Computed values

When potassium impurity atoms dissolved in cubic ScAl (Pm-3m) (chemical-potential range limited by precipitation of the pure elements or by vacancies forming spontaneously, without other compounds as competing phases) is calculated with optB86b-vdW on r²SCAN geometries (remark: the same calculation in r2SCAN missed its lab check; may not be converged with the cell's size; this route is in doubt), the Q (V_Sc mechanism, equilibrium, Sc-rich, from the most stable site) is 2.80 eV and the activation energy for Sc-vacancy-mediated diffusion at equilibrium under Al-rich conditions, referenced to the most stable site is 1.85 eV.